crystal  symmetry  system  theory  remark  result
ZnInGaO$_{4}$  R3m  tin on the zinc site, ordered model, charge +2, no free-carrier scattering, 1e20 defects/cm³, 300 K, relaxation-time approximation  r2SCAN + T-matrix and Boltzmann transport  this method missed its lab check on dopants that give free carriers; the defect's scattering is probably a little low; the real, disordered material conducts heat much less well  phonon frequency (below which 50% of the heat is carried) 1.5 THz; phonon mean free path (below which 50% of the heat is carried) 240 nm
a-SiO$_{2}$ with a surface OH coverage of 4.1 per nm²  -  reaction [C2H3O2]* + Hf(MeCp)2Me2 → Me* + [C2H3O2]Hf(MeCp)2Me (Hf(MeCp)2Me2 = dimethylbis(methylcyclopentadienyl)hafnium) at a full inhibitor layer of acetic acid (bound by AcOH + OH* → C2H3O2* + H2O; 3.4 per nm²), less one molecule per cell,, 1.45 nm² cell, gas at 10 Pa  transition-state theory on rev-vdW-DF2//r2SCAN+rVV10  not checked against measurements; from a constrained structure, not a true saddle; one patch of a glass that a learned potential made; the slab has a lower form; with estimated vibrations  log10 of the rate constant of the reaction from the adsorbed state in s⁻¹ (250 °C) -0.7
CH$_{2}$CHCHO/Ru(0001)  -  -  RPBE//rev-vdW-DF2  the same calculation in rev-vdW-DF2 missed its lab check on binding energies  harmonic free energy of adsorption at 10 Pa (200 °C) 0.29 eV; harmonic free energy of adsorption at 10 Pa (300 °C) 0.58 eV; harmonic free energy of adsorption at 10 Pa (400 °C) 0.86 eV
Si(100)-(2×1), with one Cl on each dimer atom  -  O atom (in O4Ru; bonded to Ru, and to 2 Si of the surface; O-Ru 2.17 Å, O-surface Si 1.67 to 1.68 Å; one of 2 alike) of reacted RuO4 (split into Ru (on Si) and 4 × O (on Si)), coverage 0.85 per nm²  r2SCAN ΔSCF on r2SCAN+rVV10 geometries  not checked against measurements; other products may be lower  core-level O 1s binding-energy shift (relative to O bonded to Ru in gaseous RuO4) -1.47 eV; initial-state part of the O 1s shift (relative to O bonded to Ru in gaseous RuO4) -0.13 eV; final-state (screening) part of the O 1s shift (relative to O bonded to Ru in gaseous RuO4) -1.34 eV
hydroxylated monoclinic HfO$_{2}$($\bar{1}$11) surface (2.3 terminal OH/nm², 2.3 bridging OH/nm²)  -  surface Hf atom (bonded to 7 O; 1.9 Å below the adsorbate-free surface's top heavy atom) beside reacted F2 (split into 2 × F (on Hf)), coverage 0.76 per nm²  HSE06 ΔSCF on r2SCAN+rVV10 geometries  its lab check passed, but had no case like this; its calibration, in a metal, may not carry over; other products may be lower; less sure for a transition metal in a compound  core-level Hf 4f7/2 binding energy (from the vacuum level of the adsorbate-free surface, calibrated to one measured line) 21.60 eV
bare Mo(110)  -  F atom (bonded to 3 Mo of the surface) of adsorbed atomic F, coverage 0.89 per nm²  r2SCAN+rVV10  -  shortest bond length F-Mo (to the surface) 2.13 Å; longest bond length F-Mo (to the surface) 2.29 Å; height above the adsorbate-free surface's top heavy atom 1.5 Å